compound & symmetry & case & theory & remark & result \\
\hline
Bi2Ge3O9 & P63/m & - & LDA & doubtful: it includes the strain energy of another functional's geometry & enthalpy of formation -1.8 eV atom⁻¹ \\
Cd5ZnS2Te4 & P1 & - & PBEsol & - & calculated largest energy gap near the Fermi level 0.468 eV; calculated highest occupied to lowest unoccupied eigenvalue gap 0.468 eV \\
fluorite-type PtSn2 & Fm-3m & Y substituting for Pt, 1 in 8 & r²SCAN & - & substitution energy 2.1 eV \\
GaAl3N2P2 & P3m1 & Zn substituting for Ga, 1 in 4 & r2SCAN+D3(BJ) & - & calculated highest occupied to lowest unoccupied eigenvalue gap 0.000 eV \\
(001) Cu8Ni surface & I4/mmm & 3.6 Å thick & N12 & - & N(E) within ~0.2 eV of EF 0.456 states/eV per atom \\
(11-20) Cu5Ni surface & P-3m1 & 3.8 Å thick & WC & - & spin polarisation near the Fermi level -27.18 %; largest on-site spin moment 0.632 Bohr magnetons \\
NbMoN & P3m1 & (11-20) surface, 4.6 Å film & r²SCAN & - & surface formation energy 2.4 J/m^2 \\
HfOsAs & P-62m & (10-10) surface, 22.5 Å film & HSE06 & - & workfunction 3.9 eV \\
Ti5N2 & P-1 & neutral Ti vacancy (site 1 of 3), 28-atom cell, N-rich & PET-MAD-S 1.6 (machine-learned potential) & - & E_f 1.7 eV \\
(010) In3Rh2Ir surface & Cmmm & 6.6 Å thick & r²SCAN & - & workfunction 4.6 eV \\
(11-20) RhBa2 surface & P-3m1 & 11.1 Å thick & PET-OMAD-S (machine-learned potential) & - & surface formation energy 0.2 J/m^2 \\
CrCs4Se2S2 & C2 & - & PET-OMat-S (machine-learned potential) & - & shear modulus (VRH average) 5.40 GPa; isotropic Young's modulus in the Voigt–Reuss–Hill (VRH) scheme 14.14 GPa; highest Γ-point phonon frequency of the simulation cell 389.2 1/cm; mixing enthalpy with respect to I-42m Cs4CrSe4 and I-42m Cs4CrS4 -0.627 meV atom⁻¹; Poisson's ratio (Voigt–Reuss–Hill average) 0.311; longitudinal wave speed cL in a polycrystal 2.309 km/s \\